## PrCuS2 (P2_1/c, monoclinic)
HSE06 results
remark: 4f levels left out
calculated band gap: 2.05 eV